Compound, System, Functional, Remark, Result
(001)-oriented anatase-phase TiO2 with HF adsorbed on its previously bare surface at an areal density of 3.1 nm⁻², A = 1.28 nm² per surface cell, r2SCAN+rVV10, "a rebuilt layer, which a real surface needn't reach; the starting surface has a lower form", "⟨q_Bader⟩, added H, CN_O = 1 0.65 e; mean length of the H-O bonds formed by added H with O coordination number 1 0.974 Å"
"Br-covered Si(111) at 7.8 Br atoms/nm², starting from the clean (2×2) reconstruction with adatoms and rest atoms", A = 1.53 nm² per surface cell, r2SCAN+rVV10, "a rebuilt layer, which a real surface needn't reach", "⟨q_Bader⟩, added Br, CN_Si = 1 -0.67 e; mean length of the Br-Si bonds formed by added Br with Si coordination number 1 2.226 Å"
"(0001) surface of hexagonal La2O3, initially bare, after adsorbing 3.3 HF per square nanometre", A = 1.20 nm² per surface cell, r2SCAN+rVV10, "a rebuilt layer, which a real surface needn't reach", "⟨q_Bader⟩, added H, CN_O = 1 0.54 e; mean length of the H-O bonds formed by added H with O coordination number 1 0.962 Å"
"initially bare Ru(10-10), after adsorbing 8.7 H per nm²", 0.92 nm² cell, r2SCAN+rVV10, its electronic state is in doubt; r2SCAN+rVV10's magnetism here may be an artefact, "⟨q_Bader⟩, added H, CN_Ru = 2 -0.25 e; mean length of the H-Ru bonds formed by added H with Ru coordination number 2 1.803 Å"